{"formula": "willemite-II Si3N4", "sg": "I-43d", "case": "+1.5% uniaxial strain along [001]", "xc": "DFT-PBE", "remark": "doubtful", "conduction-band effective mass [m_e]": 0.72, "experimental value": "Si3N4 (amorphous): electron mass 0.5 m_e (film, approximate value)"}
{"formula": "CuGaSSe", "sg": "Cc", "case": "+1.2% biaxial strain in the (100) plane", "xc": "DFT-r2SCAN", "conduction-band effective mass [m_e]": 0.10}
{"formula": "Y2HfSiO7", "sg": "Cm, #8", "case": "-0.5% uniaxial strain along [001]", "xc": "DFT-PBE", "conduction-band effective mass [m_e]": 0.50}
{"formula": "ordered In0.5Al0.5P0.5As0.5", "sg": "Pmm2, #25", "case": "+2% uniaxial strain along [100], other dimensions held", "xc": "PBEsol+D3(BJ)", "conduction-band effective mass [m_e]": 0.09}
{"formula": "MgCd2SnO4", "sg": "Amm2", "case": "-1% uniaxial strain along [010]", "xc": "PBE+D3(BJ)", "conduction-band effective mass [m_e]": 0.33}
{"formula": "ordered MoS0.25Se1.75", "sg": "Cm, #8", "case": "at 2 GPa", "xc": "PBE+D3(BJ)", "remark": "doubtful", "conduction-band effective mass [m_e]": 0.49}
{"formula": "ordered Ge0.25Si0.75O2", "sg": "C2/m, #12", "case": "+1% biaxial strain in the (100) plane", "xc": "DFT-PBE", "conduction-band effective mass [m_e]": 0.42}
{"formula": "GaBP2", "sg": "R3m", "case": "+0.8% biaxial strain in the (0001) plane", "xc": "DFT-PBE", "conduction-band effective mass [m_e]": 0.33}
{"formula": "SnSi5C6", "sg": "P31m, #157", "xc": "DFT (LDA)", "conduction-band effective mass [m_e]": 0.39}
{"formula": "MgSc6HfO12", "sg": "C2, #5", "xc": "DFT-PBE", "conduction-band effective mass [m_e]": 0.78}
{"formula": "ordered PbS0.25Se0.25Te0.5", "sg": "C2/m, #12", "xc": "DFT-PBE", "remark": "doubtful", "conduction-band effective mass [m_e]": 0.14}
{"formula": "ordered Sn1.5Ge1.5N4", "sg": "R3, #146", "case": "+0.8% biaxial strain in the (0001) plane", "xc": "DFT-PBE", "conduction-band effective mass [m_e]": 0.11}
{"formula": "ordered Ge1.5Si1.5N4", "sg": "Cc, #9", "case": "+2.4% biaxial strain in the (001) plane", "xc": "DFT (LDA)", "conduction-band effective mass [m_e]": 0.39}
{"formula": "diantimony tritelluride", "case": "free-standing 2D crystal", "xc": "SCAN", "conduction-band effective mass [m_e]": 0.10}
{"formula": "SnMgO2", "case": "free-standing 2D crystal, +2% biaxial strain in its plane", "xc": "GLLB-SC", "remark": "doubtful", "conduction-band effective mass [m_e]": 0.38}
{"formula": "ordered Ge0.5Si0.5O2", "sg": "I-4, #82", "case": "-1% uniaxial strain along [100]", "xc": "DFT-PBEsol", "conduction-band effective mass [m_e]": 0.56}